When SiSiSi on the (110) surface of molybdenum is calculated with rev-vdW-DF2, the adsorbate net charge from Bader charge analysis is -0.68 e, the ΔΦ upon adsorption (1 adsorbate per 1.12 nm²) is 0.09 eV and the highest adsorbate normal-mode frequency (harmonic approximation) is 329 cm^-1.
When CH₂CO(ads) on Zn-precovered Ir(111) with an Zn areal density of 15.5 × 10^14 cm⁻² (slab area 1.03 × 10⁻¹⁴ cm² per cell) is calculated with rev-vdW-DF2, the adsorbate net charge from Bader charge analysis is -0.84 e, the ΔΦ_ads is 0.07 eV and the highest adsorbate normal-mode frequency (harmonic approximation) is 3082 cm^-1.
We ran rev-vdW-DF2 on Al(CH₃)₃ on the Al/Ni-terminated (110) facet of NiAl after preadsorption of 1.8 Cp rings per nm² (slab area 1.64 × 10⁻¹⁴ cm² per cell) and found that its adsorbate net charge from Bader charge analysis is -0.16 e, its ΔΦ_ads is 0.41 eV and its highest adsorbate normal-mode frequency (harmonic approximation) is 2985 cm^-1.
When Hf(NMe2)4 adsorbed on GaN(0001), with OH on three in four of the top Ga atoms and H2O on the rest (molecular adsorption, coverage 0.95 nm⁻²) is calculated with r2SCAN+rVV10 (remark: the slab has an unscreened polarization field; the surface is metastable, as it has a lower form; at best metastable, as a reacted form is lower in r2SCAN+rVV10), the Q_Bader(adsorbate), net is 0.06 e and the VL shift upon adsorption is -0.28 eV.
We ran r2SCAN+rVV10 on TiCl4 adsorbed on Si0.5Ge0.5(100)-(2×1), with one Cl on each dimer atom (coverage 0.82 per nm², intact) (remark: one random arrangement of the alloy) and found that its Q_Bader(adsorbate), net is 0.00 e and its VL shift upon adsorption is 0.06 eV.
We ran rev-vdW-DF2 on Co(CO)₃ on Co/Si-terminated CoSi₂(110) and found that its adsorbate net charge from Bader charge analysis is -0.36 e, its ΔΦ upon adsorption (1 adsorbate per 1.21 nm²) is 0.35 eV and its highest adsorbate normal-mode frequency (harmonic approximation) is 2026 cm^-1.
When SiMe2(NMe2)2 adsorbed on AlN(0001), with NH2 on three in four of the top Al atoms and NH3 on the rest (molecular adsorption, coverage 1.00 nm⁻²) is calculated with r2SCAN+rVV10 (remark: the slab has an unscreened polarization field), the Q_Bader(adsorbate), net is 0.00 e and the VL shift upon adsorption is -0.20 eV.
When CH₃CH₂CH₂ on the (101̄1) surface of ruthenium is calculated with rev-vdW-DF2, the adsorbate net charge from Bader charge analysis is -0.24 e, the ΔΦ upon adsorption (1 adsorbate per 0.93 nm²) is -0.86 eV and the highest adsorbate normal-mode frequency (harmonic approximation) is 3013 cm^-1.
When HNEtMe adsorbed on Si(100)-(2×1), with one H on each dimer atom (molecular adsorption, coverage 0.85 nm⁻²) is calculated with r2SCAN+rVV10, the Q_Bader(adsorbate), net is 0.00 e and the VL shift upon adsorption is -0.35 eV.
We ran r2SCAN+rVV10 on InMe3 adsorbed on fluorinated bixbyite Y2O3(111), with 3.1 bridging F per nm² (molecular adsorption, coverage 0.52 nm⁻²) and found that its Q_Bader(adsorbate), net is -0.10 e and its VL shift upon adsorption is 0.13 eV.
We ran rev-vdW-DF2 on CHC adsorbed on the Mo/N-terminated (001) surface of β-Mo₂N and found that its adsorbate net charge from Bader charge analysis is -1.09 e, its ΔΦ upon adsorption (1 adsorbate per 1.08 nm²) is 0.03 eV and its highest adsorbate normal-mode frequency (harmonic approximation) is 3097 cm^-1.
When Ta(NH3)F2 adsorbed on N-terminated ε-TaN(10-11) is calculated with rev-vdW-DF2, the adsorbate net charge from Bader charge analysis is 0.55 e, the ΔΦ upon adsorption (1 adsorbate per 1.12 nm²) is -0.25 eV and the highest adsorbate normal-mode frequency (harmonic approximation) is 3412 cm^-1.
When Mo((CH3)3CN)2(N(CH3)2)2 adsorbed on Si-terminated tetragonal MoSi2(112) precovered with 15.7 Si per nm² (1.65 nm² cell) is calculated with rev-vdW-DF2 (remark: the surface itself rearranges; the layer rearranges into a lower form than its reference; the search may have missed a lower arrangement of the layer; the layer is metastable), the adsorbate net charge from Bader charge analysis is -0.90 e, the ΔΦ_ads is -1.35 eV and the highest adsorbate normal-mode frequency (harmonic approximation) is 3035 cm^-1.
When MeNCH2 adsorbed on α-cristobalite SiO2(101) with 4.9 single silanols per nm² (molecular adsorption, coverage 0.61 nm⁻²) is calculated with r2SCAN+rVV10, the Q_Bader(adsorbate), net is 0.08 e and the VL shift upon adsorption is -0.27 eV.
When SiCl₂CH₃ on Ni/Si-terminated NiSi(111) is calculated with rev-vdW-DF2, the adsorbate net charge from Bader charge analysis is -0.12 e, the ΔΦ upon adsorption (1 adsorbate per 1.16 nm²) is -0.03 eV and the highest adsorbate normal-mode frequency (harmonic approximation) is 3032 cm^-1.
When NF₃ on the wurtzite ZnO(101̄0) facet, hydroxylated with 3.0 terminal and 3.0 bridging OH per nm² and carrying 3.0 H₂O per nm² (molecular adsorption, coverage 0.75 nm⁻²) is calculated with r2SCAN+rVV10 (remark: at best metastable, as a reacted form is lower in r2SCAN+rVV10), the Q_Bader(adsorbate), net is -0.02 e and the VL shift upon adsorption is 0.03 eV.
When Al(dmap)(CH3) adsorbed on Al-terminated θ-CuAl2(001) precovered with 10.9 O per nm² (1.83 nm² cell, dmap: 1-dimethylamino-2-propoxide) is calculated with rev-vdW-DF2 (remark: the surface itself rearranges; the layer rearranges into a lower form than its reference), the adsorbate net charge from Bader charge analysis is 0.83 e, the ΔΦ_ads is -1.07 eV and the highest adsorbate normal-mode frequency (harmonic approximation) is 3086 cm^-1.
We ran rev-vdW-DF2 on CCHC on Rh(111) with 4.0 preadsorbed CH₃C per nm² (slab area 1.01 × 10⁻¹⁴ cm² per cell) and found that its adsorbate net charge from Bader charge analysis is -0.66 e, its ΔΦ_ads is -0.10 eV and its highest adsorbate normal-mode frequency (harmonic approximation) is 3019 cm^-1.
We ran r2SCAN+rVV10 on Te(SiMe3)2 adsorbed on bare Cu(111) (molecular adsorption, coverage 0.67 nm⁻²) and found that its Q_Bader(adsorbate), net is 0.21 e and its change in work function on adsorption (ΔΦ) is -1.39 eV.
When hexafluorobutadiene adsorbed on bare Ni(111) (molecular adsorption, coverage 1.20 nm⁻²) is calculated with r2SCAN+rVV10, the Q_Bader(adsorbate), net is -1.02 e, the change in work function on adsorption (ΔΦ) is 0.90 eV and the absolute value of the Hirshfeld magnetic moment on the adsorbate is 0.10 μ_B.
We ran r2SCAN+rVV10 on EtSH adsorbed on TiN(111), with a full layer of NH in the places of the next N (coverage 1.08 per nm², intact) (remark: an idealized termination) and found that its Q_Bader(adsorbate), net is -0.01 e and its change in work function on adsorption (ΔΦ) is 0.32 eV.
When atomic H adsorbed on graphite(0001) (adsorbate density 0.77 nm^-2) is calculated with r2SCAN+rVV10, the Q_Bader(adsorbate), net is 0.04 e, the change in work function on adsorption (ΔΦ) is -0.18 eV and the absolute value of the Hirshfeld magnetic moment on the adsorbate is 0.05 μ_B.
We ran r2SCAN+rVV10 on adsorbed H₂O on a bare monoclinic HfO₂ (1̄11) surface (molecular adsorption, coverage 0.76 nm⁻²) (remark: at best metastable, as a reacted form is lower in r2SCAN+rVV10) and found that its Q_Bader(adsorbate), net is -0.01 e and its VL shift upon adsorption is -0.20 eV.
We ran rev-vdW-DF2 on ring-C6 adsorbed on Si-terminated NbSi2(10-12) (ring-C6: a ring of bare carbon atoms) (remark: the surface itself rearranges) and found that its adsorbate net charge from Bader charge analysis is -3.86 e, its ΔΦ upon adsorption (1 adsorbate per 1.53 nm²) is -0.12 eV and its highest adsorbate normal-mode frequency (harmonic approximation) is 1256 cm^-1.